Simulation summary

* monoclinic Ga₂O₃, (Va_O + Va_O) complex, charge +1, spin 1/2, on the O site with 3 Ga at a mean 1.91 Å and the O site with 3 Ga at a mean 1.87 Å, about C1 symmetry, nucleus: Ga with 2 O at 1.90 to 1.92 Å and 1 Ga at 2.56 Å, with the most spin: r2SCAN on HSE06 geometries (remark: this charge is never the stable one; the sign means little, as η is near 1) quadrupole coupling eQVzz/h of ⁶⁹Ga 42.5 MHz
* wurtzite GaN, (Mn_Ga + Zn_Ga) complex, charge +1, spin 1, about Cs symmetry, nucleus: Ga with 4 N at 1.93 to 2.03 Å, 3.2 Å from the atom with the most spin: PBEsol on HSE06 geometries quadrupole coupling eQVzz/h of ⁶⁹Ga 24.6 MHz, net spin on the atom (in its Voronoi cell) 0.008 electrons